First-principles data

## WMoTe4 (P-6m2)
DFT-r2SCAN results
mean electron mass: 0.43 m_e

## cubic perovskite CsCaCl3 (Pm-3m, #221)
r2SCAN+rVV10 results
static permittivity: 8